formula, space group, system, functional, remark, result
AlNbO4, P-4m2, under an applied pressure of 20 GPa, DFT-PBE, -, volume 9.2 Å³ per atom
ScTaC2, R-3m, -, PET-OMAD-S (machine-learned potential), -, volume 11.4 Å³ per atom
ordered Sn0.25Ge0.75, R3m, "ε = +2% along [0001], all other strain components zero", DFT-PBE, -, calculated band gap 0.00 eV
PbHgSe2, Cm, -, HSE06@PBE, -, calculated band gap 1.05 eV
Cs2LiGaCl6, R-3m, keeping the Cs2LiScCl6 lattice, DFT-PBEsol, -, calculated smallest direct gap 3.028 eV
Lu2Mn2BiO7, Cmc21, -, PBE+U, -, volume 13.3 Å³ per atom
GaAlO3, R3c, -1.6% biaxial strain in the (0001) plane, DFT-PBE, -, volume 9.2 Å³ per atom
Au2SiS3, Cc, -, DFT-PBE, -, density 5.298 g/cm³; mean distance to the nearest neighbour 2.215 Å; lattice constant a 7.140 Å; lattice constant b 15.09 Å; lattice constant c 6.033 Å; β of the conventional cell 91.39 °
SnZrSe2Te2, -, "two-dimensional structure, biaxially strained in plane by +2.4%", DFT-PBE, -, work function 5.70 eV
SrNaIn2, Fm-3m, -1.6% uniaxial strain parallel to [110], DFT-PBE, without LO-TO splitting, highest zone-center phonon frequency 147 cm⁻¹
ScMn2Sb2, P-3m1, +1.2% (0001) biaxial strain, MACE-MPA-0 (machine-learned potential), -, volume 22.3 Å³ per atom
TiSi3O8, Immm, -, hybrid DFT (HSE06), -, calculated band gap 3.59 eV
CoAg2Al3, P3m1, alternating spin-up and spin-down (10-10) planes, DFT-PBEsol, -, net magnetic moment 0.00 μB per atom
double perovskite Ba2ZnMoO6, -, -, HSEsol, -, calculated smallest direct gap 3.561 eV
InGa7P8, P3m1, -, PET-OMat-S (machine-learned potential), -, volume 21.6 Å³ per atom
GeSi2N4, Cc, -2% uniaxial strain parallel to [001], PBE+D3(BJ), -, mean electron effective mass 0.51 electron masses